Calculated properties

[r2SCAN ΔSCF on r2SCAN+rVV10 geometries] clean Ta(110), surface Ta atom (bonded to 10 Ta, and to C and O of the adsorbate; 0.1 Å above the adsorbate-free surface's top heavy atom) beside intact adsorbed HCOOH, surface coverage 0.81 nm⁻²: Ta 4f7/2 binding energy (referenced to the Fermi level, calibrated to one measured line) = 22.17 eV, Ta 4f7/2 BE shift from the substrate signal = 0.60 eV, ΔBE_initial(Ta 4f7/2) vs. substrate peak = 0.67 eV, final-state (screening) contribution to the Ta 4f7/2 binding energy shift from the substrate line = -0.07 eV
[PBEsol ΔSCF on r2SCAN+rVV10 geometries] bare cubic TaN(100), distorted, surface Ta atom (bonded to 5 N and H, and to C of the adsorbate; 0.7 Å below the adsorbate-free surface's top heavy atom; one of 2 alike) beside intact adsorbed GaMe3, coverage 0.65 per nm² (remark: its lab check passed, but had no case like this; the thin slab distorts; the surface is metastable, as it has a lower form; the slab is probably too thin, so it may be 0.4 eV off; its calibration, in a metal, may not carry over): Ta 4f7/2 binding energy (referenced to the Fermi level, calibrated to one measured line) = 23.80 eV